Simulation summary

Calculations on tetragonal Y<sub>2</sub>GeWO<sub>8</sub> in I-4, tetragonal with r²SCAN yield a frequency of the most intense Raman mode of 911 cm⁻¹, an integrated intensity of the strongest Raman line as a percentage of the total of 40, a scattering efficiency of the strongest Raman line of 440 ×10⁻⁹ per cm per sr, a Raman efficiency summed over all modes of 1100 ×10⁻⁹ per cm per sr and a mean optical dielectric constant of 4.19.
Calculations on monoclinic ordered YAgTe<sub>1.5</sub>S<sub>0.5</sub> in Cm, monoclinic with r²SCAN+rVV10 and r²SCAN yield a frequency of the most intense Raman mode of 158 cm⁻¹, an integrated intensity of the strongest Raman line as a percentage of the total of 19, a scattering efficiency of the strongest Raman line of 1200 ×10⁻⁹ per cm per sr, a Raman efficiency summed over all modes of 6600 ×10⁻⁹ per cm per sr and a mean optical dielectric constant of 9.42.
With r²SCAN, we obtain for monoclinic AuGeP in C2, monoclinic a frequency of the most intense Raman mode of 325 cm⁻¹, an integrated intensity of the strongest Raman line as a percentage of the total of 21, a scattering efficiency of the strongest Raman line of 13000 ×10⁻⁹ per cm per sr, a Raman efficiency summed over all modes of 60000 ×10⁻⁹ per cm per sr and a mean optical dielectric constant of 19.93.
With r²SCAN, we obtain for tetragonal AgZn<sub>2</sub>BO<sub>4</sub> in I-42m, tetragonal a frequency of the most intense Raman mode of 814 cm⁻¹, an integrated intensity of the strongest Raman line as a percentage of the total of 21, a scattering efficiency of the strongest Raman line of 24 ×10⁻⁹ per cm per sr, a Raman efficiency summed over all modes of 120 ×10⁻⁹ per cm per sr and a mean optical dielectric constant of 4.31.
With r²SCAN, we obtain for tetragonal PbTiO<sub>4</sub> in I4<sub>1</sub>md, tetragonal a frequency of the most intense Raman mode of 380 cm⁻¹, an integrated intensity of the strongest Raman line as a percentage of the total of 33, a scattering efficiency of the strongest Raman line of 1300 ×10⁻⁹ per cm per sr, a Raman efficiency summed over all modes of 4000 ×10⁻⁹ per cm per sr and a mean optical dielectric constant of 6.63.
Calculations on orthorhombic mercury(II) hydroxide fluoride in P2<sub>1</sub>2<sub>1</sub>2<sub>1</sub>, orthorhombic with r²SCAN yield a frequency of the most intense Raman mode of 203 cm⁻¹, an integrated intensity of the strongest Raman line as a percentage of the total of 23, a scattering efficiency of the strongest Raman line of 360 ×10⁻⁹ per cm per sr, a Raman efficiency summed over all modes of 1500 ×10⁻⁹ per cm per sr and a mean optical dielectric constant of 3.43.
Calculations on tetragonal LiGeBO<sub>4</sub> in I-4, tetragonal with r²SCAN yield a frequency of the most intense Raman mode of 532 cm⁻¹, an integrated intensity of the strongest Raman line as a percentage of the total of 55, a scattering efficiency of the strongest Raman line of 130 ×10⁻⁹ per cm per sr, a Raman efficiency summed over all modes of 240 ×10⁻⁹ per cm per sr and a mean optical dielectric constant of 2.87.
Calculations on cubic TiIrZnAl in F-43m, cubic with r²SCAN yield a frequency of the most intense Raman mode of 265 cm⁻¹, an integrated intensity of the strongest Raman line as a percentage of the total of 60, a scattering efficiency of the strongest Raman line of 22000 ×10⁻⁹ per cm per sr, a Raman efficiency summed over all modes of 36000 ×10⁻⁹ per cm per sr and a mean optical dielectric constant of 24.56.
With r²SCAN, we obtain for tetragonal ordered Na<sub>0.25</sub>Li<sub>0.75</sub>NH<sub>2</sub> in I-4, tetragonal a frequency of the most intense Raman mode of 3404 cm⁻¹, an integrated intensity of the strongest Raman line as a percentage of the total of 32, a scattering efficiency of the strongest Raman line of 160 ×10⁻⁹ per cm per sr, a Raman efficiency summed over all modes of 490 ×10⁻⁹ per cm per sr and a mean optical dielectric constant of 2.48.
With r²SCAN, we obtain for monoclinic BaCu<sub>2</sub>F<sub>8</sub> in C2, monoclinic a frequency of the most intense Raman mode of 91 cm⁻¹, an integrated intensity of the strongest Raman line as a percentage of the total of 24, a scattering efficiency of the strongest Raman line of 15000 ×10⁻⁹ per cm per sr, a Raman efficiency summed over all modes of 64000 ×10⁻⁹ per cm per sr and a mean optical dielectric constant of 3.50.
With r²SCAN, we obtain for NaNd3GeS7 in P63 a frequency of the most intense Raman mode of 363 cm⁻¹, an integrated intensity of the strongest Raman line as a percentage of the total of 41, a scattering efficiency of the strongest Raman line of 1100 ×10⁻⁹ per cm per sr, a Raman efficiency summed over all modes of 2800 ×10⁻⁹ per cm per sr and a mean optical dielectric constant of 6.48.
Calculations on monoclinic ordered PbZr<sub>0.6</sub>Ti<sub>0.4</sub>O<sub>3</sub> in Cm, monoclinic with r²SCAN yield a frequency of the most intense Raman mode of 550 cm⁻¹, an integrated intensity of the strongest Raman line as a percentage of the total of 9, a scattering efficiency of the strongest Raman line of 210 ×10⁻⁹ per cm per sr, a Raman efficiency summed over all modes of 2300 ×10⁻⁹ per cm per sr and a mean optical dielectric constant of 5.87.
With r²SCAN+U and r²SCAN, we obtain for orthorhombic perovskite terbium cobaltite a frequency of the most intense Raman mode of 348 cm⁻¹, an integrated intensity of the strongest Raman line as a percentage of the total of 19, a scattering efficiency of the strongest Raman line of 320 ×10⁻⁹ per cm per sr, a Raman efficiency summed over all modes of 1700 ×10⁻⁹ per cm per sr and a mean optical dielectric constant of 6.52.
With r²SCAN, we obtain for O-form diphosphorus pentoxide a frequency of the most intense Raman mode of 693 cm⁻¹, an integrated intensity of the strongest Raman line as a percentage of the total of 37, a scattering efficiency of the strongest Raman line of 60 ×10⁻⁹ per cm per sr, a Raman efficiency summed over all modes of 160 ×10⁻⁹ per cm per sr and a mean optical dielectric constant of 2.43.
With r²SCAN+rVV10 and r²SCAN, we obtain for Ta3SBr7 in Cm a frequency of the most intense Raman mode of 249 cm⁻¹, an integrated intensity of the strongest Raman line as a percentage of the total of 36, a scattering efficiency of the strongest Raman line of 2400 ×10⁻⁹ per cm per sr, a Raman efficiency summed over all modes of 6700 ×10⁻⁹ per cm per sr and a mean optical dielectric constant of 5.96.
Calculations on hexagonal Nd<sub>3</sub>CuGeS<sub>7</sub> in P6<sub>3</sub>, hexagonal with r²SCAN yield a frequency of the most intense Raman mode of 367 cm⁻¹, an integrated intensity of the strongest Raman line as a percentage of the total of 42, a scattering efficiency of the strongest Raman line of 1400 ×10⁻⁹ per cm per sr, a Raman efficiency summed over all modes of 3400 ×10⁻⁹ per cm per sr and a mean optical dielectric constant of 7.01.
With r²SCAN, we obtain for tetragonal Ca<sub>4</sub>BiPO in I4mm, tetragonal a frequency of the most intense Raman mode of 145 cm⁻¹, an integrated intensity of the strongest Raman line as a percentage of the total of 32, a scattering efficiency of the strongest Raman line of 210 ×10⁻⁹ per cm per sr, a Raman efficiency summed over all modes of 670 ×10⁻⁹ per cm per sr and a mean optical dielectric constant of 7.47.
Calculations on tetragonal SrCuSF in P4/nmm, tetragonal with r²SCAN yield a frequency of the most intense Raman mode of 93 cm⁻¹, an integrated intensity of the strongest Raman line as a percentage of the total of 47, a scattering efficiency of the strongest Raman line of 600 ×10⁻⁹ per cm per sr, a Raman efficiency summed over all modes of 1300 ×10⁻⁹ per cm per sr and a mean optical dielectric constant of 4.89.
With r²SCAN, we obtain for Mg2CdS3 in Fdd2 a frequency of the most intense Raman mode of 83 cm⁻¹, an integrated intensity of the strongest Raman line as a percentage of the total of 16, a scattering efficiency of the strongest Raman line of 30 ×10⁻⁹ per cm per sr, a Raman efficiency summed over all modes of 190 ×10⁻⁹ per cm per sr and a mean optical dielectric constant of 4.25.
Calculations on Li2Si2O5 in Ccc2 with r²SCAN yield a frequency of the most intense Raman mode of 416 cm⁻¹, an integrated intensity of the strongest Raman line as a percentage of the total of 20, a scattering efficiency of the strongest Raman line of 9.7 ×10⁻⁹ per cm per sr, a Raman efficiency summed over all modes of 48 ×10⁻⁹ per cm per sr and a mean optical dielectric constant of 2.41.
Calculations on monoclinic As<sub>2</sub>SeS<sub>2</sub> in P2<sub>1</sub>/c, monoclinic with r²SCAN+rVV10 and r²SCAN yield a frequency of the most intense Raman mode of 74 cm⁻¹, an integrated intensity of the strongest Raman line as a percentage of the total of 17, a scattering efficiency of the strongest Raman line of 6200 ×10⁻⁹ per cm per sr, a Raman efficiency summed over all modes of 36000 ×10⁻⁹ per cm per sr and a mean optical dielectric constant of 8.29.
Calculations on hexagonal CaZn<sub>5</sub> in P6/mmm, hexagonal with r²SCAN yield a frequency of the most intense Raman mode of 129 cm⁻¹.
Calculations on orthorhombic potassium cadmium fluoride with r²SCAN yield a frequency of the most intense Raman mode of 178 cm⁻¹, an integrated intensity of the strongest Raman line as a percentage of the total of 23, a scattering efficiency of the strongest Raman line of 3.8 ×10⁻⁹ per cm per sr, a Raman efficiency summed over all modes of 17 ×10⁻⁹ per cm per sr and a mean optical dielectric constant of 2.24.
With r²SCAN, we obtain for BaGaAlO4 in C2 a frequency of the most intense Raman mode of 450 cm⁻¹, an integrated intensity of the strongest Raman line as a percentage of the total of 26, a scattering efficiency of the strongest Raman line of 43 ×10⁻⁹ per cm per sr, a Raman efficiency summed over all modes of 170 ×10⁻⁹ per cm per sr and a mean optical dielectric constant of 3.03.